First-principles data

vdW-DF-C09 gives ReSrO₃ [P6₃mc, #186] a volume of 13.9 Å³/atom.
LDA predicts that AlGaSb₂ [Cm, #8] has a mean electron mass of 0.08 m_e.
GFN1-xTB (tight binding) gives hcp Cu [P6₃/mmc, #194] (+0.8% equibiaxial strain in (0001)) a lowest optical phonon at the zone centre (negative if imaginary) of 68.05 cm⁻¹.
PET-OMat-S (machine-learned potential) gives HfVSi2 [Pmn21] (remark: without LO-TO splitting) a top optical phonon of 436 cm-1.